Calculated properties

| Formula | Symmetry | Case | Functional | Effective mass of electrons [m_e] | experimental value |
|---|---|---|---|---|---|
| MgZn5Se2Te4 | P3m1 | +1.2% isotropic strain within the (0001) plane | DFT (r2SCAN) | 0.15 | - |
| alpha-elemental boron | R-3m | +1.6% isotropic strain within the (11-20) plane | DFT (r2SCAN) | 0.58 | unstrained B (β-rhombohedral, R-3m): electron mass 4.5 m_e |
| C5H3BrN2Se2 | P1 | P = 4 GPa | rVV10 | 0.84 | - |
| calcium palladium oxide CaPdO3 | P63/mmc | - | BEEF-vdW | 1.00 | - |
| rhombohedral BiAlO3 | R3c | ε_[11-20] = +2.4%, uniaxial | hybrid DFT (HSE06) | 0.35 | - |
| SiGe3N4O2 | P1 | +3% biaxial strain in the (001) plane | DFT (r2SCAN) | 0.36 | - |
| Zn3HgS3Se | Amm2 | - | DFT (PBEsol) | 0.11 | - |
| YZnAsO | P4/nmm | - | DFT (PBEsol) | 0.30 | - |